Calculated properties

When substitutional Ga on the Ti site (Ga_{Ti}) in Pb₂ZrTiO₆ (R3m) is calculated with DFT-r2SCAN, the distance from the Ga atom to its nearest neighbour, O (charge +1) is 1.95 Å, the displacement of the Ga atom from the lattice site (charge +1) is 0.13 Å, the distance from the Ga atom to its nearest neighbour, O (charge 0) is 1.97 Å and the displacement of the Ga atom from the lattice site (charge 0) is 0.09 Å.